Simulation summary

Compound & Case & Theory & Remark & ¹⁷O NMR quadrupolar coupling parameter C_Q [MHz] \\
\hline
low-density amorphous structure of InGaZnO4 at 4.75 grams per cubic centimetre & O atom (bonded to 1 In, 1 Ga and 1 Zn; 3.44 Å from the defect) at interstitial H (charge +1; as a hydroxyl; nearest metals Ga at 2.4 Å, In at 2.7 Å, Zn at 2.9 Å, In at 2.9 Å and Zn at 3.2 Å) & LAK on r²SCAN geometries & such values missed their lab check; a learned potential made the glass & 5.25 \\